DFT results

At the PET-MAD-S 1.6 (machine-learned potential) level, Sc4Ga2AlBN8 in P1 (remark: doubtful: the cell and its end members may not have kept one structure) shows a mixing energy relative to Sc<sub>2</sub>GaAlN<sub>4</sub> and Sc<sub>2</sub>GaBN<sub>4</sub> in the Cm structure of 59.84 meV/atom.